AuCu₂Sn₃ intermetallic (No. 8), Pb on the Sn site (site 6 of 6), 5.56% Pb / PBE / DOS near EF (about ±0.4 eV) 0.381 states/eV per atom
zirconium niobium carbide (ZrNbC₂) (No. 166), Mn on the Nb site, 1 in 7 / PBEsol / DOS near EF (about ±0.4 eV) 0.315 states/eV per atom / spin polarisation near the Fermi level -4.48 % / total spin moment ms of the cell 2.068 Bohr magnetons / maximum spin magnetic moment on a single atom 2.233 Bohr magnetons
PtSTe (No. 156), neutral Pt antisite on the S site, 27-atom cell / r2SCAN / DOS near EF (about ±0.4 eV) 0.226 states/eV per atom
AlIn₃ intermetallic (No. 221) / rSCAN (remark: doubtful) / DOS near EF (about ±0.4 eV) 0.466 states/eV per atom